The reaction CH3* + H* → CH4(g) (recombinative desorption) at two bonded surface atoms (Si-CH3 and C-H) on 4H-SiC(11-20) with H on all other sites (1.07 nm² cell) was studied in r2SCAN+rVV10, where its transition-state interatomic distance of the C–H bond made in the reaction equals 1.32 Å, its TS bond length of the Si–C bond that is cleaved equals 2.14 Å, its TS bond length of the C–H bond that is cleaved equals 1.64 Å and its lower bound on the imaginary vibrational wavenumber of the transition state equals 1246 cm⁻¹.
The reaction Hf(OtBu)4 → C16H35HfO4* + H* (by C-H scission; Hf(OtBu)4 = tetrakis(tert-butoxo)hafnium) on bare W(110) slab (1.48 nm² cell) was studied in r2SCAN+rVV10, where its d$_{TS}$(C–H) of the bond cleaved in the reaction equals 1.47 Å, its lower bound on the magnitude of the imaginary vibrational frequency at the transition state equals 1180 cm⁻¹ and its zero-point correction to the activation energy measured from the separated reactants equals -0.22 eV.
Within r2SCAN+rVV10, the reaction Mo(NMe2)4 → C8H23MoN4* + H* (by C-H scission; Mo(NMe2)4 = tetrakis(dimethylamido)molybdenum) on bare Pt(111) (1.07 nm² cell) is found to have a d$_{TS}$(C–H) of the bond cleaved in the reaction of 1.72 Å, a lower bound on the magnitude of the imaginary vibrational frequency at the transition state of 567 cm⁻¹ and a zero-point correction to the activation energy measured from the separated reactants of -0.04 eV.
The reaction Ru(tmm)(CO)3 → C7H5O3Ru* + H* (by C-H scission, on the surface's metal atoms; Ru(tmm)(CO)3 = tricarbonyl(trimethylenemethane)ruthenium) on Ru(0001) with a (2×2) overlayer of 0.25 ML O in hcp hollow sites (1.01 nm² cell) was studied in r2SCAN+rVV10, where its d$_{TS}$(C–H) of the bond cleaved in the reaction equals 1.64 Å, its lower bound on the magnitude of the imaginary vibrational frequency at the transition state equals 907 cm⁻¹ and its zero-point correction to the activation energy measured from the separated reactants equals -0.23 eV.
Within r2SCAN+rVV10, the reaction Ti(NMe2)4 → C8H23N4Ti* + H* (by C-H scission; Ti(NMe2)4 = tetrakis(dimethylamido)titanium) on bare Mo(110) (1.12 nm² cell) is found to have a d$_{TS}$(C–H) of the bond cleaved in the reaction of 1.51 Å, a lower bound on the magnitude of the imaginary vibrational frequency at the transition state of 1108 cm⁻¹ and a zero-point correction to the activation energy measured from the separated reactants of -0.13 eV.
The reaction SiMe2(C2H4CF3)(NMe2) → C7H15F3NSi* + H* (by C-H scission; SiMe2(C2H4CF3)(NMe2) = (dimethylamino)dimethyl(3,3,3-trifluoropropyl)silane) on bare Cu(111) slab (0.88 nm² cell) was studied in r2SCAN+rVV10 (remark: crowded by its periodic images), where its d$_{TS}$(C–H) of the bond cleaved in the reaction equals 2.10 Å, its lower bound on the magnitude of the imaginary vibrational frequency at the transition state equals 36 cm⁻¹ and its zero-point correction to the activation energy measured from the separated reactants equals -0.16 eV.
Within r2SCAN+rVV10, the reaction Hacac → C5H7O2* + H* (by C-H scission; Hacac = acetylacetone (enol)) on bare Co(0001) (0.84 nm² cell) is found to have a d$_{TS}$(C–H) of the bond cleaved in the reaction of 1.49 Å, a lower bound on the magnitude of the imaginary vibrational frequency at the transition state of 882 cm⁻¹ and a zero-point correction to the activation energy measured from the separated reactants of -0.17 eV.
The reaction In(CH3)3(g) + H* → In(CH3)2* + CH4(g) (exchange with a surface group; the molecule's C atom bonds to the surface group's H atom, and the rest of the molecule stays on the surface) at a surface P atom on GaP(001)-2×2:H (one H on each dimer, 1.18 nm² cell) was studied in r2SCAN+rVV10, where its transition-state interatomic distance of the C–H bond made in the reaction equals 1.53 Å, its TS bond length of the In–C bond that is cleaved equals 2.36 Å, its TS bond length of the P–H bond that is cleaved equals 1.64 Å and its lower bound on the imaginary vibrational wavenumber of the transition state equals 926 cm⁻¹.
Within r2SCAN+rVV10, the reaction butanal → C4H7O* + H* (by C-H scission, on the surface's metal atoms) on bare TiN(100) surface (1.16 nm² cell) is found to have a d$_{TS}$(C–H) of the bond cleaved in the reaction of 1.64 Å, a lower bound on the magnitude of the imaginary vibrational frequency at the transition state of 873 cm⁻¹ and a zero-point correction to the activation energy measured from the separated reactants of -0.16 eV.
Within r2SCAN+rVV10, the reaction CH3* + H* → CH4(g) (recombinative desorption) at two neighbouring rebonded atoms at a step's foot (Si-CH3 and Si-H) on otherwise Cl-terminated Si(001)-(2×1) with rebonded SB steps (4.73 nm² cell) is found to have a transition-state interatomic distance of the C–H bond made in the reaction of 1.33 Å, a TS bond length of the Si–C bond that is cleaved of 2.13 Å, a TS bond length of the Si–H bond that is cleaved of 2.02 Å and a lower bound on the imaginary vibrational wavenumber of the transition state of 1111 cm⁻¹.
The reaction AcOH → C2H3O2* + H* (by C-H scission; AcOH = acetic acid) on bare TiSi$_2$ (C54) (001) (1.57 nm² cell) was studied in r2SCAN+rVV10 (remark: the slab has a lower form), where its d$_{TS}$(C–H) of the bond cleaved in the reaction equals 1.61 Å and its lower bound on the magnitude of the imaginary vibrational frequency at the transition state equals 1047 cm⁻¹.
Within r2SCAN+rVV10, the reaction Ga(CH3)3(g) + H* → Ga(CH3)2* + CH4(g) (exchange with a surface group; the molecule's C atom bonds to the surface group's H atom, and the rest of the molecule stays on the surface) at a surface N atom on H-covered AlN(000-1) (H on three top atoms in four, 1.00 nm² cell) is found to have a transition-state interatomic distance of the C–H bond made in the reaction of 1.30 Å, a TS bond length of the Ga–C bond that is cleaved of 2.37 Å, a TS bond length of the N–H bond that is cleaved of 1.49 Å and a lower bound on the imaginary vibrational wavenumber of the transition state of 1098 cm⁻¹.
The reaction Mg(C5H5)2(g) + H* → MgC5H5* + C5H6(g) (exchange with a surface group; the molecule's C atom bonds to the surface group's H atom, and the rest of the molecule stays on the surface) at a surface P atom on H-covered In0.5Ga0.5P(001)-2×2 (one H on each dimer, 1.28 nm² cell) was studied in r2SCAN+rVV10 (remark: one random arrangement of the alloy), where its transition-state interatomic distance of the C–H bond made in the reaction equals 1.37 Å, its TS bond length r(Mg–C), shortest of 5 bonds broken in the reaction equals 2.34 Å, its TS bond length r(Mg–C), longest of 5 bonds broken in the reaction equals 3.24 Å, its TS bond length of the P–H bond that is cleaved equals 1.74 Å and its lower bound on the imaginary vibrational wavenumber of the transition state equals 714 cm⁻¹.